formula; system; method; remark; polycrystalline bulk modulus in the Hill approximation [GPa]; shear modulus (Voigt–Reuss–Hill average) [GPa]
HfO2 (polar orthorhombic, No. 29) doped with Sc and Nb on 6.25% and 6.25% of the cation sites respectively; σ = 0, single SQS configuration, Hf28Sc2Nb2O64; r2SCAN; not checked against measurements; 213; 115
ZrO2 (polar orthorhombic, No. 29) doped with Lu and Ta on 12.5% and 12.5% of the cation sites respectively; σ = 0, single SQS configuration, Zr24Lu4Ta4O64; r2SCAN; not checked against measurements; 191; 102
polar orthorhombic (Pca21) HfO2 with Sn on 6.25% of the cation sites; stress-free, one quasi-random Hf30Sn2O64 cell; PBEsol; not checked against measurements; 209; 111
Y,Ce-codoped polar orthorhombic (Pca2_1) ZrO2 with Y on 6.25% and Ce on 3.12% of the cation sites and compensating vacancies on 1.56% of the O sites; σ = 0, single SQS configuration, Zr29Y2CeO63; HSE06; not checked against measurements; 202; 97
polar Pca2₁ phase of ZrO2 with 9.38 cat.% Mg and compensating vacancies on 4.69% of O sites; σ = 0, single SQS configuration, Zr29Mg3O61; HSE06; "not checked against measurements; a more distorted form of the stress-free polar phase is lower"; 181; 84
Y,Ti-codoped polar orthorhombic (Pca2_1) Hf0.5Zr0.5O2 with Y on 12.5% and Ti on 6.25% of the cation sites and compensating vacancies on 3.12% of the O sites; σ = 0, single SQS configuration, Hf13Zr13Y4Ti2O62; PBEsol; "not checked against measurements; the polar phase is strongly distorted"; 204; 87
polar orthorhombic (Pca21) HfO2 with Mg on 3.12% of the cation sites and compensating vacancies on 1.56% of the O sites; stress-free, one quasi-random Hf31MgO63 cell; r2SCAN; not checked against measurements; 213; 111
polar orthorhombic (Pca21) ZrO2 with Ce on 18.8% of the cation sites; stress-free, one quasi-random Zr26Ce6O64 cell; HSE06; not checked against measurements; 203; 93
polar Pca2₁ phase of HfO2 with 12.5 cat.% Gd and compensating vacancies on 3.12% of O sites; σ = 0, single SQS configuration, Hf28Gd4O62; PBEsol; not checked against measurements; 200; 85
ZrO2:Y,Nb (3.12 and 3.12 cat%, respectively) in the monoclinic P21/c phase; σ = 0, single SQS configuration, Zr30YNbO64; r2SCAN+rVV10; not checked against measurements; 164; 92
polar orthorhombic (Pca21) ZrO2 with Sc on 18.8% of the cation sites and compensating vacancies on 4.69% of the O sites; stress-free, one quasi-random Zr26Sc6O61 cell; r2SCAN; "not checked against measurements; a more distorted form of the stress-free polar phase is lower"; 170; 68
Ge-doped monoclinic Hf0.25Zr0.75O2 (P21/c) with 3.12% of cation sites substituted; σ = 0, single SQS configuration, Zr24Hf7GeO64; r2SCAN+rVV10; not checked against measurements; 183; 90